Computed values

PBEsol ΔSCF on r2SCAN+rVV10 geometries run on hydroxylated m-HfO₂(1̄11) with terminal and bridging OH coverages of 2.3 and 2.3 nm⁻², surface Hf atom (bonded to 6 O, and to Cl of the adsorbate; 1.8 Å below the adsorbate-free surface's top heavy atom) beside the adsorbed product of the step O-HfCl3* + H2O → O-HfCl2(OH)* + HCl (earlier: HfCl4 binds at O-H and loses Cl as HCl), adsorption density 0.76 nm⁻² (remark: its lab check passed, but had no case like this; the product may have lower forms; less sure for a transition metal in a compound) finished: Hf 4f7/2 core-level shift with respect to the substrate line = 0.18 eV